We ran RPBE//r²SCAN+rVV10 on the reaction O-H* + (O)2GaMe* → (O)3Ga* + CH4 (later ligand exchange; following O-H* + GaMe3 → O-GaMe2* + CH4 and then O-H* + O-GaMe2* → (O)2GaMe* + CH4; the grafted Ga is bonded to three O of the surface) on hydroxylated m-HfO2(001) (7.6 bridging OH nm⁻²) (1.06 nm² cell) (remark: not checked against measurements; may be largely strain) and found that its energy of reaction including desorption of the gaseous product is 1.08 eV, its reaction energy excluding product desorption is 1.17 eV and its desorption energy E_des of the gaseous product is -0.08 eV. When AlI3* → AlI2* + I* on Al/Sc-terminated Al3Sc(111) with 3.0 (Cp) per nm² already adsorbed (2.03 nm² cell) is calculated with RPBE//rev-vdW-DF2 (remark: an adsorbed state may be short-lived; may include a further rebuilding of the surface), the forward barrier E_a,fwd, referenced to the adsorbed reactant is 0.23 eV. When an adsorbed iridium cluster of 4 atoms on clean monoclinic WO3(001) (lowest flat-lying form) is calculated with r²SCAN+rVV10, the shortest Ir-Ir bond length in the cluster is 2.30 Å, the shortest bond length to surface O is 1.97 Å, the Bader charge transfer from the cluster to the support (positive when the cluster loses electrons) is 1.39 e, the cluster net spin magnetic moment from Hirshfeld analysis is 3.7 μB and the cluster–support adhesion energy, E_adh (gas-phase cluster fixed in the adsorbed geometry as reference, positive for binding) is 6.53 eV. When gaseous P(OEt) (name: ethoxophosphorus) is calculated with G0W0@ωB97X-D3(BJ)//ωB97X-D3(BJ) (remark: not checked against measurements), the negative of the energy of occupied level 13 relative to vacuum, counted from the highest, degenerate levels grouped is 18.6 eV, the negative of the energy of occupied level 14 relative to vacuum, counted from the highest, degenerate levels grouped is 19.3 eV, the negative of the energy of occupied level 15 relative to vacuum, counted from the highest, degenerate levels grouped is 21.2 eV, the negative of the energy of occupied level 16 relative to vacuum, counted from the highest, degenerate levels grouped is 24.9 eV and the negative of the energy of occupied level 17 relative to vacuum, counted from the highest, degenerate levels grouped is 32.0 eV. We ran r²SCAN ΔSCF on r²SCAN+rVV10 geometries on a surface Zr atom (bonded to 6 O, and to Cl of the adsorbate; 1.6 Å below the adsorbate-free surface's top heavy atom; one of 2 alike) beside the adsorbed product of the step O-H* + BCl3 → O-BCl2* + HCl on monoclinic ZrO2(-111) hydroxylated to 4.5 bridged OH groups/nm² (coverage 0.75 per nm²) (remark: its lab check passed, but had no case like this; the product may have lower forms; less sure for a transition metal in a compound) and found that its XPS chemical shift of Zr 3d5/2 from the substrate component is 0.07 eV, its initial-state Zr 3d5/2 chemical shift referenced to the substrate signal is -0.02 eV and its final-state relaxation term in BE(Zr 3d5/2) − BE(substrate Zr 3d5/2) is 0.09 eV. When an O atom (bonded to 4 In; 3.68 Å from the defect) at interstitial H (charge -1; as a hydroxyl; nearest metals In at 2.3 Å, Ga at 2.5 Å, Ga at 2.6 Å, Ga at 2.7 Å and Zn at 3.0 Å) in amorphous indium gallium zinc oxide with an atomic ratio of In:Ga:Zn = 2:3:1 is calculated with LAK on r²SCAN geometries (remark: such values missed their lab check; a learned potential made the glass; metals trap two of the electrons, and in HSE06 such forms are almost never as stable as charge +1; includes a lasting rearrangement of the glass), the NQCC C_Q for ¹⁷O is -1.79 MHz. We ran LAK on r²SCAN geometries on a Ga atom (bonded to 4 O; 3.21 Å from the defect) at interstitial H (charge -1; as a hydroxyl; nearest metals Ga at 2.3 Å, Ga at 2.4 Å, Ga at 2.6 Å, Ga at 2.7 Å and Zn at 3.1 Å) in gallium zinc oxide (amorphous, 5 Ga per 1 Zn) (remark: such values missed their lab check; a learned potential made the glass; metals trap two of the electrons) and found that its C_Q(⁷¹Ga) is 23.9 MHz. We ran r²SCAN+rVV10 on the reaction Zr* + 4 F* + 2 SiBr4(g) → Zr vacancy + ZrF2Br2(g) + 2 SiFBr3(g) at a top Zr atom (originally bonded to 6 F; already out on the surface, 6.4 Å from its lattice site) on fluorine-terminated m-ZrO2(-111) with a F surface density of 18.0 nm⁻² (in a rebuilt form of the surface, 1.33 nm² cell) (remark: this method missed its lab check on which materials etch; the surface has many rebuilt forms, and lower ones may exist; the surface is metastable, as it has a lower form) and found that its ΔE_overall per atom removed is 1.79 eV. When rhombohedral InGaZnO4 (R3m) with Ce substituting for 11.1% of the Zn (1.4×10²¹ dopants per cm³) (crystal with Ga and Zn in separate layers, periodic array of neutral dopants, at the undoped r2SCAN lattice, no spin-orbit coupling) is calculated with LAK on r²SCAN geometries (remark: not checked against measurements), the mean energy of the second-lowest majority-spin Ce f level in the conduction band (above the valence band edge) is 5.08 eV, the bottom of the second-lowest majority-spin Ce f level in the conduction band (above the valence band edge) is 4.21 eV, the top of the second-lowest majority-spin Ce f level in the conduction band (above the valence band edge) is 5.69 eV, the filling of the second-lowest majority-spin Ce f level in the conduction band is 0.0 % and the share on Ce of the second-lowest majority-spin Ce f level in the conduction band is 78 %. We ran rev-vdW-DF2 on the band of the skeletal bend at C bonded to Co, Ir and O (mixed with the Ir-C stretch of C bonded to Co, Ir and O; skeletal bend at Co bonded to six C and three Ir; the highest in wavenumber of 3 such; one mode per cell) at the reacting site after the step CoCp(CO)2 → Co(C5H5)(CO)* + CO* on bare Ir(111) surface (1.0 nm² cell) (remark: such values missed their lab check in r2SCAN+rVV10; the product may have lower forms) and found that its harmonic frequency is 509 1/cm. When Ar at the Σ5 (001) twist grain boundary in bcc Mo (one solute atom per 0.99 nm²) is calculated with RPBE (remark: only its sign in r2SCAN was checked against measurements), the change in ideal work of separation per segregant atom, Rice-Wang thermodynamic model, segregant remaining at its as-fractured site (negative if embrittling) is -6.47 eV. When a nickel dopant on a titanium site in rutile titanium(IV) oxide (charge +1, spin 1/2, about C1 symmetry, nucleus: O with 3 Ti at 1.89 to 2.05 Å, 2.78 Å from the atom with the most spin, mean of 2 alike) is calculated with r²SCAN on HSE06 geometries (remark: this charge is never the stable one; the ground state is unsure), the C_Q(¹⁷O) is 1.31 MHz and the net spin within the atom's Voronoi cell is 0.029 electrons.